| crystal | space group | system | functional | remark | result |
|---|---|---|---|---|---|
| CH3C(CH2)CH3* → CH3C(CH2)CH2* + H* on Al3Ta(110) | - | - | non-spin-polarized r2SCAN+rVV10//rev-vdW-DF2 in VASP | the same calculation in rev-vdW-DF2 missed its lab check; these minima needn't be the lowest | ΔE‡_fwd relative to the local minimum adjoining the TS on the reactant side 0.970 eV; barrier of the reverse reaction from the nearest minimum on the product side of the transition state 1.274 eV |
| amorphous mixed oxide of indium, gallium and zinc in the atomic proportions 3:1:2 | - | O atom (bonded to 2 In, 1 Ga and 1 Zn; 2.54 Å from the defect) at interstitial H (charge -1; as H on metal; nearest metals In at 1.8 Å, Ga at 2.2 Å, Zn at 2.3 Å, In at 3.1 Å and In at 3.3 Å) | r²SCAN | not checked against measurements; a learned potential made the glass; usually not the lowest form at this charge; without the cell's charged background, about 0.2 eV higher per unit of positive charge; with the core hole its sign may differ | initial-state contribution to the O 1s binding energy shift from the average over O atoms in the defect-free film 0.41 eV; ΔEB(O 1s, initial state) with respect to the same site in the defect-free cell 0.06 eV |
| Ge in place of one Cu atom 1.2 Å below the Cu(110) surface | - | - | rev-vdW-DF2 | - | height h of Ge above the top atoms of the bare surface -0.82 angstrom; Δr(Ge) relative to the lattice site 0.34 angstrom; distance between Ge and the closest Cu atom 2.46 angstrom; atoms-in-molecules (AIM) charge of germanium 0.04 e; maximum host-atom displacement 0.13 angstrom |
| 4H-SiC | - | substitutional ruthenium on the silicon site (Ru_{Si}), 4H polytype, hexagonal (h) Si site, neutral, averaged over directions | PBEsol (partly with r2SCAN force constants) + T-matrix and Boltzmann transport | the same calculation in r2SCAN missed its lab check; rough, as it's largely extrapolated to long waves; from a small supercell, whose images affect the defect strongly | phonon thermal conductivity at 300 K and a defect density of 1 × 10²¹ cm⁻³ 59.1 W/mK |
| B-Ta2O5 | - | substitutional zirconium on the tantalum site (Zr_{Ta}) | r²SCAN | - | net atomic charge of Zr from Bader analysis, defect charge state +1 2.68 e; net atomic charge of Zr from Bader analysis, defect charge state -1 2.71 e |
| amorphous SiO2 with 4.1×10¹⁴ OH/cm² | - | H2 adsorbed on a full inhibitor layer of ethanol (bound by EtOH + OH* → C2H5O* + H2O; 3.4 per nm²), 1.45 nm² cell | r2SCAN+rVV10 | one patch of a glass that a learned potential made; the slab has a lower form | shortest H–O distance between the molecule and the surface (H in the molecule, O in the surface) 2.90 angstrom; q_Bader of the adsorbed molecule 0.00 e |
| In-Zn-O in the amorphous phase (In:Zn at. ratio 2:1) | - | Zn atom (bonded to 5 O; 2.79 Å from the defect) at interstitial H (charge -1; as a hydroxyl; nearest metals In at 2.6 Å, Zn at 2.7 Å, In at 2.7 Å, In at 2.7 Å and Zn at 2.8 Å) | r²SCAN | not checked against measurements; a learned potential made the glass; it may ionize in a larger cell; metals trap two of the electrons, and in HSE06 such forms are almost never as stable as charge +1; without the cell's charged background, about 0.2 eV higher per unit of positive charge; with the core hole its sign may differ | initial-state contribution to the Zn 1s binding energy shift from the average over Zn atoms in the defect-free film -0.55 eV; ΔEB(Zn 1s, initial state) with respect to the same site in the defect-free cell 0.07 eV |
| h-BN | P63/mmc | vacancy of B, at the measured lattice, charge -2, spin 1/2, about Cs symmetry, nucleus: B with 3 N at 1.40 to 1.49 Å, 1.4 Å from the atom with the most spin, mean of 2 alike | r2SCAN on HSE06 geometries | in a test radical the isotropic part was over 25% off the all-electron value | isotropic hyperfine parameter a for ¹¹B 6.72 MHz; b(¹¹B) (A∥ = a + 2b) 5.07 MHz |
| antiparallel bilayer SnSe2 sliding from AbC AcB to AbC BaC stacking | - | under a vertical pressure of 8 GPa, sites lettered from the bottom, anions in capitals | r2SCAN+rVV10 | this method missed its lab check | width of a shear domain wall in the Frenkel–Kontorova model 1.62 nm |
| amorphous mixed oxide of indium, gallium and zinc in the atomic proportions 4:1:1 | - | In atom (bonded to 5 O; to 6 O without the defect; 2.89 Å from the defect) at interstitial H (charge -1; as H on metal; nearest metals In at 1.8 Å, In at 2.5 Å, In at 2.9 Å, Zn at 3.3 Å and Zn at 3.5 Å) | r²SCAN | not checked against measurements; a learned potential made the glass; usually not the lowest form at this charge; includes a lasting rearrangement of the glass; without the cell's charged background, about 0.2 eV higher per unit of positive charge; with the core hole its sign may differ | initial-state contribution to the In 1s binding energy shift from the average over In atoms in the defect-free film -0.11 eV; ΔEB(In 1s, initial state) with respect to the same site in the defect-free cell 0.05 eV |
| scission of surface-bound Zn(C2H5)2F into surface-bound Zn(C2H5)F and C2H5 on Mo(110) | - | - | harmonic transition-state theory on r2SCAN+rVV10//rev-vdW-DF2 | the same calculation in rev-vdW-DF2 missed its lab check on barriers; only an estimate, as no saddle converged | common logarithm of the rate constant of the back reaction in s⁻¹ per site, at 300 °C and unit coverages 6.8 |
| gaseous Ir(dmae) | - | name: (2-dimethylaminoethoxo)iridium | ωB97M-V//ωB97X-D3(BJ) | - | Ir 5d component of the MO emptied upon vertical ionization 79 %; O 2p component of the MO emptied upon vertical ionization 15 %; rms radius of the hole orbital for vertical ionization 1.4 angstrom |
| amorphous Al2O3 with 7.2×10¹⁴ OH/cm² | - | MoOCl4 adsorbed on a full inhibitor layer of (dimethylamino)trimethylsilane (bound by SiMe3(NMe2) + H* → SiC3H9* + C2H7N; 2.7 per nm²), 1.11 nm² cell | transition-state theory on rev-vdW-DF2//r2SCAN+rVV10 | not checked against measurements; one patch of a glass that a learned potential made; the slab has a lower form; with estimated vibrations | Arrhenius Ea for molecular desorption at 400 °C 0.47 eV; log10 of the molecular desorption rate constant in s⁻¹ at 250 °C 12.0; log10 of the molecular desorption rate constant in s⁻¹ at 400 °C 13.1 |
| gaseous Al(CF3)Cl2 | - | name: dichloro(trifluoromethyl)aluminium | r2SCAN-D4//ωB97X-D3(BJ) | - | adiabatic ionisation potential (AIP) 10.24 eV |
| hydroxylated anatase TiO2(001) with 4.7×10¹⁴ cm⁻² terminal OH groups | - | reaction O-H* + SiMe3(NMe2) → O-SiMe3* + HNMe2 (first ligand exchange), 1.28 nm² cell | r2SCAN+rVV10 | the saddle covers only a later part of the step | d(H–N) at the TS (bond formed) 1.02 angstrom; d(Si–O) at the TS (bond formed) 1.95 angstrom; TS bond length of the O–H bond that is cleaved 2.74 angstrom; TS bond length of the Si–N bond that is cleaved 2.10 angstrom; lower-bound estimate of the transition structure's imaginary frequency 84 cm-1 |
| GaP | - | substitutional lanthanum on the gallium site (La_{Ga}), neutral | HSE06 (partly with r2SCAN force constants) + T-matrix | not checked against measurements; from a small supercell, whose images affect the defect strongly | resonance frequency for phonon scattering 1.2 THz |
| amorphous In-Zn-O (In:Zn = 1:3) containing one interstitial N2 molecule | - | at a site beside a void where it rests at charge 0 as an N2 molecule, with N bonded to no metal, and N bonded to Zn at 2.26 Å, Fermi level at the conduction band minimum, against N2 gas | HSE | a learned potential made the glass; not checked against measurements; without dispersion; one site in one model; includes a lasting rearrangement of the glass | defect formation energy E^f[X^q] for q = 0 2.25 eV |
| the aqueous cleavage of the Ge-O bond of Ge(OH)F2-OGe(OH)3 (a cluster model of GeO2) by OH⁻ | - | 3 further explicit waters, etchant at 1 mol/L, an alternative to the lowest path found, associative path | LC-ωPBE-D3(BJ)/SMD//B3LYP-D4 | this method missed its lab check | activation free energy at 25 °C (largest rise from the reactants or any earlier minimum) 58.2 kJ mol⁻¹ |
| perovskite (SrTiO3)_8 containing 1 Ti-site Mg and 2 Sr-site La | - | lowest arrangement found, stress-free, space group P1 | r2SCAN+rVV10 | not checked against measurements | mean bond distance around Sr 2.729 angstrom; length of the shortest bond to any strontium atom 2.529 angstrom; ECoN(Sr) 10.8; largest strontium shift from the ideal position 0.09 angstrom; mean bond distance around La 2.653 angstrom; length of the shortest bond to any lanthanum atom 2.408 angstrom |
| amorphous Ga2O3 | - | O atom (bonded to 3 Ga; 3.96 Å from the defect) at interstitial H (charge +1; as a hydroxyl; nearest metals Ga at 2.4 Å, Ga at 2.5 Å, Ga at 2.6 Å, Ga at 2.6 Å and Ga at 2.7 Å) | LAK on r2SCAN geometries | such values missed their lab check; a learned potential made the glass | C_Q(¹⁷O) 4.78 MHz |
| Al0.75Sc0.25N (wurtzite), Gd content 2.08% of cation sites | - | stress-free, one quasi-random Al35Sc12GdN48 cell | HSE | - | c-axis longitudinal acoustic velocity with piezoelectric stiffening 9.10 km/s |
| Si(001)-(2×1) with all other surface sites capped by H | - | reaction SiH3CH3(g) → SiH2CH3* + H* (dissociative adsorption) at neighbouring atoms of two dimers in one row (bare Si and bare Si), 2.36 nm² cell | r2SCAN+rVV10 | this method missed its lab check on barriers | activation barrier from the adsorbed state 0.10 eV; saddle-point energy relative to the separated reactants -0.20 eV; reverse barrier height Eb,rev 2.29 eV; overall activation energy, largest rise from any state to a later one 0.10 eV |
| WO3 | P21/c, #14 | silicon interstitial defect (Si_{i}), in the growth that favours it most, with chemical potentials relative to the elements of -4.45 eV for Si | r2SCAN with HSE06 band edges + a hydrogenic model with r2SCAN's band mass | a lower state may be missing; not checked against measurements | E_form at the VBM (q = +3) -5.46 eV; E_form at the VBM (q = +2) -2.47 eV; E_form at the VBM (q = +1) 0.58 eV; E_form at the VBM (q = 0) 3.68 eV |
| gas-phase reaction SiCl(CH3)3 + Si(O)(OSiH3)3 → SiCl(CH2)(CH3)2 + Si(OH)(OSiH3)3 | - | second reactant: a molecular model of a non-bridging oxygen, which is an Si-O radical; surface modeled: silica | ωB97X-D3(BJ) | - | molar activation entropy from infinitely separated reactants along the doublet reaction path at 1 bar and 298 K -209.7 J/(mol K); vibrational zero-point component of Δ‡H on the doublet PES referenced to the separated reactants -6.2 kJ mol⁻¹ |
| the gas-phase reaction NCCHO → NCCO + H | - | - | a collision-limit estimate on ωB97M-V//PBE0-D3(BJ) with Lindemann falloff | not checked against measurements | log10 of the upper-bound rate coefficient in s⁻¹ (300 °C, 100 Pa N2 buffer gas) -20.3 |
| the aqueous cleavage of the Ti-O bond of Ti(OH)3-OTi(OH)3 (a cluster model of TiO2) by H2PO4⁻ | - | 3 further explicit waters, etchant at 1 mol/L, a path on which the metal first binds the new group | r2SCAN-D4/SMD//B3LYP-D4 | this method missed its lab check; the change with temperature is unreliable; the metal has fewer neighbors than in many solids, so may react far more easily than its film; the metal may hold too few waters; ωB97M-V's barriers on metals are below measured ones; forms with a further bridge, which can be much lower, were left out | log10 of the Eyring rate constant per bond (s⁻¹) at 80 °C and 1 M etchant 5.1; log10 of the Eyring rate constant per bond (s⁻¹) at 160 °C and 1 M etchant 6.4 |
| hydrogenated amorphous silicon carbide (SiC:H) with 42% H | - | - | DD-PBE0 on r2SCAN+rVV10 cells | the glass is a bond-switching model | computed Eg (tail states included) 4.37 eV |
| ZrSi2 | Cmcm | Al on Si's site, the 4c Si site whose nearest neighbor is Si at 2.60 Å | RPBE | not checked against measurements | ΔEf relative to the most stable Al site (Zr-rich limit set by E_f = 0 for a native defect) 0.00 eV; ΔEf relative to the most stable Al site (Si-rich limit set by E_f = 0 for a native defect) 0.20 eV; formation energy relative to the most stable Al site, at the midpoint of the chemical potential range 0.00 eV |
| a-SiOC (9 at.% C, H-free, Si42C10O64 supercell) | - | one H2 molecule, at one cell's bottleneck, in a ring of 7 Si and 7 O atoms, centred 2.3 Å from the nearest atom of the undisturbed glass, closest contact H to O 2.21 Å | rev-vdW-DF2 on r2SCAN+rVV10 geometries | not checked against measurements; the glass is a bond-switching model | permeation barrier (highest point on the lowest-barrier path through the glass, relative to the free gas) 0.23 eV; activation energy for diffusion, from the most stable site to the top of the easiest path through the glass 0.37 eV |
| amorphous gallium zinc oxide (Ga:Zn = 2:1 in atomic ratio) with interstitial hydrogen | - | mean over sites | HSE06 (relaxed in HSE06) | a learned potential made the glass; not checked against measurements | lowest single-step proton hopping barrier between O atoms, charge state +1 0.74 eV; lowest elementary-step barrier for H leaving a metal to become a hydroxyl, charge -1 1.60 eV |
| Al | Fm-3m | under a constant hydrostatic tension of 2 GPa, in tension along [100], other stresses relaxed, stress and strain counted from the hydrostatic state | r²SCAN | past the first instability in r2SCAN | enthalpy per atom at 20% tensile strain relative to zero strain 133.3 meV/atom; enthalpy per atom at 22.5% tensile strain relative to zero strain 161.6 meV/atom; enthalpy per atom at 25% tensile strain relative to zero strain 191.3 meV/atom; enthalpy per atom at 27.5% tensile strain relative to zero strain 222.0 meV/atom; enthalpy per atom at 30% tensile strain relative to zero strain 253.0 meV/atom; enthalpy per atom at 32.5% tensile strain relative to zero strain 283.9 meV/atom |
| low-density amorphous InGaZnO4 (4.75 g/cm³) | - | Ga atom (neighbours O at 1.80, 1.80, 1.86 and 1.97 Å; nearest metal Zn at 2.96 Å; 2.42 Å from the defect) at interstitial H (charge +1; as a hydroxyl; nearest metals Ga at 2.4 Å, In at 2.6 Å, Zn at 2.8 Å, Ga at 3.2 Å and Zn at 3.3 Å) | LAK ΔSCF on r2SCAN geometries | not checked against measurements; a learned potential made the glass; without the cell's charged background, about 0.2 eV higher per unit of positive charge | Ga 2p binding energy relative to the average for gallium in the defect-free film 0.33 eV |